Simulation summary

crystal & symmetry & case & method & remark & highest zone-center phonon frequency [cm-1] \\
\hline
Hf$_{4}$SiC$_{2}$P & P$\bar{6}$m2 & - & PET-OMAD-S (machine-learned potential) & without LO-TO splitting & 554 \\
ZnPtIrTa & I$\bar{4}$m2 & - & PET-OMat-S (machine-learned potential) & without LO-TO splitting & 190 \\
CdB$_{2}$GeO$_{6}$ & R$\bar{3}$ & - & GGA-PBEsol & without LO-TO splitting & 1226 \\
Cd$_{2}$Al$_{2}$Ba & I4/mmm & - & GGA-PBEsol & without LO-TO splitting & 203 \\
In$_{2}$GaZnAu$_{4}$Ba$_{2}$ & C222 & - & GGA-PBEsol & without LO-TO splitting & 157 \\
AlAuI$_{4}$ & I$\bar{4}$ & - & N12 & without LO-TO splitting & 327 \\
CaMgPH & P4/nmm & - & HSE & without LO-TO splitting & 930 \\
CdZnMg$_{2}$Te$_{4}$ & Pm & (001) in-plane biaxial strain of +2.4%, no out-of-plane cell relaxation & GGA-PBEsol & without LO-TO splitting & 242 \\
CoRhMo$_{2}$ & Pmmm & uniaxially strained by +3.6% along [001], zero transverse strain & HSE & without LO-TO splitting & 222 \\
Fe$_{2}$Sr$_{2}$OS$_{2}$F$_{2}$ & I4/mmm & - & MACE-MPA-0 (machine-learned potential) & without LO-TO splitting & 383 \\
AlCuAuHf & F$\bar{4}$3m & - & HISS & without LO-TO splitting & 230 \\
Bi$_{5}$In$_{2}$Ga$_{3}$ & I$\bar{4}$m2 & biaxial ε$_{∥}$ = +1.6%, (100) plane & GGA-PBEsol & without LO-TO splitting & 176 \\